Computed values

Zr3Ni5Si8 (zirconium nickel silicide) (space group Pmm2), at 2 GPa / DFT (PBE) / calculated band-gap energy: 0.0 eV